Computed values

HSE06 + transition-state theory with a kT/h prefactor run on O vacancy near the interfaces of HfO2 over SiO2 on Si(110), 0.9 Å into the amorphous HfO2 from interface 2, the first interface of SiO2 with HfO2, total charge +1, reaction: H in the O vacancy → the vacancy + H on a nearby anion (remark: one path at one site in one model; the products have a lower arrangement; not checked against measurements) finished: log10 of the ZPE-corrected reverse rate constant in s⁻¹ at 125 °C = -2.4, log10 of the ZPE-corrected reverse rate constant in s⁻¹ at 400 °C = 4.1
r2SCAN+rVV10 + transition-state theory with a kT/h prefactor run on SiO2 on Si0.75Ge0.25(001) strained to Si, Si dangling bond (backed by two Si and one Ge, a centre of the Pb family) near the interface, 0.9 Å into the Si0.75Ge0.25 from interface 1, total charge 0, reaction: Si-H + H2S → Si-SH + H2 (remark: one path at one site in one model; the products have a lower arrangement; not checked against measurements) finished: log10 of the ZPE-corrected reverse rate constant in s⁻¹ at 125 °C = 0.6, log10 of the ZPE-corrected reverse rate constant in s⁻¹ at 400 °C = 5.9
r2SCAN + transition-state theory with a kT/h prefactor run on O-site vacancy near the SiO2 (nitrided)/SiC (4H, polar faces) interface, 0.6 Å into the amorphous SiO2 from interface 2, the C face, (000-1), of 4H-SiC against nitrided SiO2, total charge 0, reaction: Si-C + H2O → Si-OH + H-C (remark: one path at one site in one model; an end point may not be fully relaxed; may include a change elsewhere in the stack; not checked against measurements) finished: log10 of the ZPE-corrected reverse rate constant in s⁻¹ at 125 °C = -12.0, log10 of the ZPE-corrected reverse rate constant in s⁻¹ at 400 °C = -1.6
RPBE + transition-state theory with a kT/h prefactor run on a Ga dangling bond (backed by two As and one O) near the interface of Al2O3 on cation-terminated In0.5Ga0.5As(001), 0.5 Å into the In0.5Ga0.5As from interface 1, the upper cation-terminated (001) face of In0.5Ga0.5As against Al2O3, total charge 0, reaction: Ga-H + H2O → Ga-OH + H2 (remark: one path at one site in one model; the products have a lower arrangement; not checked against measurements) finished: log10 of the ZPE-corrected reverse rate constant in s⁻¹ at 125 °C = -1.6, log10 of the ZPE-corrected reverse rate constant in s⁻¹ at 400 °C = 4.5
HSE06 + transition-state theory with a kT/h prefactor run on O-vacancy defect near the interface of an amorphous Hf0.5Zr0.5O2 film on amorphous SiO2, 1.9 Å into the amorphous Hf0.5Zr0.5O2 from interface 1, total charge +1, reaction: H in the O vacancy → the vacancy + H on a nearby anion (remark: one path at one site in one model; the products have a lower arrangement; not checked against measurements) finished: log10 of the ZPE-corrected reverse rate constant in s⁻¹ at 125 °C = 9.5, log10 of the ZPE-corrected reverse rate constant in s⁻¹ at 400 °C = 11.1
LC-ωPBE + transition-state theory with a kT/h prefactor run on near-interface Si dangling bond (back bonds: 2 Si, 1 O) in HfO2 on Si(001), 0.4 Å into the Si from interface 1, the upper (001) face of Si against HfO2, total charge 0, reaction: Si• + NH3 → Si-NH2 + H (remark: one path at one site in one model; the bonds that change differ from those named; the released atom ends up bonded, not free; the products have a lower arrangement; not checked against measurements) finished: log10 of the ZPE-corrected reverse rate constant in s⁻¹ at 125 °C = 6.8, log10 of the ZPE-corrected reverse rate constant in s⁻¹ at 400 °C = 9.5
r2SCAN + transition-state theory with a kT/h prefactor run on O-vacancy defect near the interface of an amorphous ZrO2 film on amorphous Al2O3, 0.6 Å into the amorphous ZrO2 from interface 1, total charge +2, reaction: H in the O vacancy + H on a nearby anion → the vacancy + H2 (remark: one path at one site in one model; the products have a lower arrangement; not checked against measurements) finished: log10 of the ZPE-corrected reverse rate constant in s⁻¹ at 125 °C = -1.5, log10 of the ZPE-corrected reverse rate constant in s⁻¹ at 400 °C = 4.6
HSE06 + transition-state theory with a kT/h prefactor run on ordinary Si-Si bond near the interface between SiO2 and Si(001) (model 2), 1.9 Å into the Si from interface 1, total charge +1, reaction: Si-H-Si → Si-Si + H on a nearby anion (remark: one path at one site in one model; the products have a lower arrangement; not checked against measurements) finished: log10 of the ZPE-corrected reverse rate constant in s⁻¹ at 125 °C = 6.5, log10 of the ZPE-corrected reverse rate constant in s⁻¹ at 400 °C = 9.4